Calculated properties

Task: estimate the N12 result for vanadium on the Nb site (site 3 of 3) in HfNb₃CN₂ (C2) (on 1 of 15 sublattice sites) (remark: doubtful: it includes the strain energy of another functional's geometry).
Answer: energy of substitution 0.47 eV

Q: What does SevenNet-0 (machine-learned potential) give for Cd substituting for Al in BeAl2SiN4 (I-42m) (1 in 16)?
A: The energy of substitution is 5.53 eV.

Q: What does DFT-PBEsol give for the Na_Hf defect in rock salt hafnium monocarbide (Fm3̄m) (on 1 of 16 sublattice sites)?
A: The energy of substitution is 7.32 eV.

Task: estimate the r2SCAN+rVV10 result for the Br_O defect (site 1 of 4) in Sr₃Sn₂O₇ (Cmcm) (on 1 of 28 sublattice sites).
Answer: energy of substitution 5.16 eV

Task: estimate the DFT-r2SCAN result for Pb substituting for Si (site 2 of 3) in breyite (CaSiO3) (P-1) (1 in 6) (remark: doubtful: two programs disagree under PBEsol).
Answer: energy of substitution 7.95 eV

Task: estimate the DFT-PBEsol result for the Co_Ge defect (site 1 of 2) in Pt₂Ge (P31m) (on 1 of 9 sublattice sites) (remark: doubtful).
Answer: energy of substitution 1.89 eV

Task: estimate the PET-OMAD-S (machine-learned potential) result for the As_Si defect (next to 3 Co and 6 Zr) in ZrCoSi (P2₁/m) (on 1 of 12 sublattice sites).
Answer: energy of substitution -0.34 eV

Task: estimate the DFT-PBEsol result for the Pb_Tl defect in thallous bromide (P6₃/mmc) (on 1 of 18 sublattice sites) (remark: doubtful).
Answer: energy of substitution 0.95 eV